r2SCAN + SOC gives double perovskite TaLuCa₂O₆ a valence-band spin splitting Δv of 0.00 meV, a valence-band spin-splitting constant of 0.00 eV Å, a conduction-electron spin splitting of 0.00 meV and a conduction-band spin-splitting constant α of 0.00 eV Å. r2SCAN + SOC predicts that CsH₂BrF₈ [C2/m, #12] has a valence-band spin splitting Δv of 0.00 meV, a valence-band spin-splitting constant of 0.00 eV Å, a conduction-electron spin splitting of 0.00 meV and a conduction-band spin-splitting constant α of 0.00 eV Å. r2SCAN + SOC gives Na(C₂H₅O₂N)(NO₃) (glycine sodium nitrate) [Cc, #9] a valence-band spin splitting Δv of 0.00 meV and a conduction-electron spin splitting of 0.00 meV. r2SCAN + SOC predicts that C22H18N4O6 [P-1] has a valence-band spin splitting Δv of 0.00 meV, a valence-band spin-splitting constant of 0.00 eV Å, a conduction-electron spin splitting of 0.00 meV and a conduction-band spin-splitting constant α of 0.00 eV Å. r2SCAN + SOC predicts that HgPbCs₂F₆ [Fm3̄m, #225] has a valence-band spin splitting Δv of 0.00 meV, a valence-band spin-splitting constant of 0.00 eV Å, a conduction-electron spin splitting of 0.00 meV and a conduction-band spin-splitting constant α of 0.00 eV Å. r2SCAN + SOC predicts that C4H12AlF5N10 [Fdd2] has a valence-band spin splitting Δv of 0.00 meV and a conduction-electron spin splitting of 0.00 meV. r2SCAN + SOC predicts that NaAl(CN2)2 [Pbcn] has a valence-band spin splitting Δv of 0.00 meV, a valence-band spin-splitting constant of 0.00 eV Å, a conduction-electron spin splitting of 0.00 meV and a conduction-band spin-splitting constant α of 0.00 eV Å. r2SCAN + SOC predicts that C₈H₂₈Cu₂N₁₂O₆S₆ [P1̄, #2] has a valence-band spin splitting Δv of 0.00 meV, a valence-band spin-splitting constant of 0.00 eV Å, a conduction-electron spin splitting of 0.00 meV and a conduction-band spin-splitting constant α of 0.00 eV Å. r2SCAN + SOC gives V₂O₅ (vanadium pentoxide) [Pnma, #62] a valence-band spin splitting Δv of 0.00 meV, a valence-band spin-splitting constant of 0.00 eV Å, a conduction-electron spin splitting of 0.00 meV and a conduction-band spin-splitting constant α of 0.00 eV Å. r2SCAN + SOC predicts that HgYCsSe₃ [Cmcm, #63] has a valence-band spin splitting Δv of 0.00 meV, a valence-band spin-splitting constant of 0.00 eV Å, a conduction-electron spin splitting of 0.00 meV and a conduction-band spin-splitting constant α of 0.00 eV Å. r2SCAN + SOC predicts that Ca₆N₃ICl₂ [P3̄m1, #164] has a valence-band spin splitting Δv of 0.00 meV, a valence-band spin-splitting constant of 0.00 eV Å, a conduction-electron spin splitting of 0.00 meV and a conduction-band spin-splitting constant α of 0.00 eV Å. r2SCAN + SOC predicts that Bi₂Ca₄Te [I4̄2d, #122] has a valence-band spin splitting Δv of 0.00 meV, a valence-band spin-splitting constant of 0.10 eV Å and a conduction-electron spin splitting of 3 meV. r2SCAN + SOC predicts that Ca₂H₄F₁₃As [P4₃22, #95] has a valence-band spin splitting Δv of 0.00 meV and a conduction-electron spin splitting of 0.00 meV. r2SCAN + SOC gives KSbP₂S₆ [P2₁, #4] a valence-band spin splitting Δv of 0.00 meV, a valence-band spin-splitting constant of 0.06 eV Å and a conduction-electron spin splitting of 93 meV. r2SCAN + SOC predicts that TlHgICl2 [P21/m] has a valence-band spin splitting Δv of 0.00 meV, a valence-band spin-splitting constant of 0.00 eV Å, a conduction-electron spin splitting of 0.00 meV and a conduction-band spin-splitting constant α of 0.00 eV Å. r2SCAN + SOC predicts that Cd₂SrCs₃F₉ [P3̄m1, #164] has a valence-band spin splitting Δv of 0.00 meV, a valence-band spin-splitting constant of 0.00 eV Å, a conduction-electron spin splitting of 0.00 meV and a conduction-band spin-splitting constant α of 0.00 eV Å. r2SCAN + SOC gives LiRbSiH₆ [P312, #149] a valence-band spin splitting Δv of 0.00 meV and a conduction-electron spin splitting of 0.00 meV. r2SCAN + SOC predicts that Fr2Zr(PO4)2 [P-3m1] has a valence-band spin splitting Δv of 0.00 meV, a valence-band spin-splitting constant of 0.00 eV Å, a conduction-electron spin splitting of 0.00 meV and a conduction-band spin-splitting constant α of 0.00 eV Å. r2SCAN + SOC predicts that AlCs₆Sb₃ [P2₁/m, #11] has a valence-band spin splitting Δv of 0.00 meV, a valence-band spin-splitting constant of 0.00 eV Å, a conduction-electron spin splitting of 0.00 meV and a conduction-band spin-splitting constant α of 0.00 eV Å. r2SCAN + SOC gives Rb3Y2SbTe6 [C2/m] a valence-band spin splitting Δv of 0.00 meV, a valence-band spin-splitting constant of 0.00 eV Å, a conduction-electron spin splitting of 0.00 meV and a conduction-band spin-splitting constant α of 0.00 eV Å. r2SCAN + SOC gives β-rubidium carbonate [Pnma, #62] a valence-band spin splitting Δv of 0.00 meV, a valence-band spin-splitting constant of 0.00 eV Å, a conduction-electron spin splitting of 0.00 meV and a conduction-band spin-splitting constant α of 0.00 eV Å. r2SCAN + SOC predicts that C₁₅H₁₄Cl₂ [P1̄, #2] has a valence-band spin splitting Δv of 0.00 meV, a valence-band spin-splitting constant of 0.00 eV Å, a conduction-electron spin splitting of 0.00 meV and a conduction-band spin-splitting constant α of 0.00 eV Å. r2SCAN + SOC gives Au₃Rb₂FrP₂ [R3̄m, #166] a valence-band spin splitting Δv of 0.00 meV, a valence-band spin-splitting constant of 0.00 eV Å, a conduction-electron spin splitting of 0.00 meV and a conduction-band spin-splitting constant α of 0.00 eV Å. r2SCAN + SOC predicts that Tc₃LaO₁₂ [R3c, #161] has a valence-band spin splitting Δv of 0.00 meV and a conduction-electron spin splitting of 0.00 meV. r2SCAN + SOC gives LiCsSi₂O₅ [P2₁, #4] a valence-band spin splitting Δv of 5 meV and a conduction-electron spin splitting of 0.00 meV. r2SCAN + SOC predicts that Be₄SrLi₂O₆ [P4/ncc, #130] has a valence-band spin splitting Δv of 0.00 meV, a valence-band spin-splitting constant of 0.00 eV Å, a conduction-electron spin splitting of 0.00 meV and a conduction-band spin-splitting constant α of 0.00 eV Å. r2SCAN + SOC gives C₁₃H₁₈BrNO₂S [P1̄, #2] a valence-band spin splitting Δv of 0.00 meV, a valence-band spin-splitting constant of 0.00 eV Å, a conduction-electron spin splitting of 0.00 meV and a conduction-band spin-splitting constant α of 0.00 eV Å. r2SCAN + SOC predicts that Zr₂HfN₄ [Cmcm, #63] has a valence-band spin splitting Δv of 0.00 meV, a valence-band spin-splitting constant of 0.00 eV Å, a conduction-electron spin splitting of 0.00 meV and a conduction-band spin-splitting constant α of 0.00 eV Å. r2SCAN + SOC gives AuC₃NH₅Cl [P2₁/m, #11] a valence-band spin splitting Δv of 0.00 meV, a valence-band spin-splitting constant of 0.00 eV Å, a conduction-electron spin splitting of 0.00 meV and a conduction-band spin-splitting constant α of 0.00 eV Å. r2SCAN + SOC predicts that TaCs₅O₄Cl₂ [Amm2, #38] has a valence-band spin splitting Δv of 1 meV and a conduction-electron spin splitting of 0.00 meV. r2SCAN + SOC gives TlAgF2 [Amm2] a valence-band spin splitting Δv of 57 meV, a conduction-electron spin splitting of 9 meV and a conduction-band spin-splitting constant α of 0.19 eV Å. r2SCAN + SOC gives SnCuNaS₃ [P2₁/m, #11] a valence-band spin splitting Δv of 0.00 meV, a valence-band spin-splitting constant of 0.00 eV Å, a conduction-electron spin splitting of 0.00 meV and a conduction-band spin-splitting constant α of 0.00 eV Å.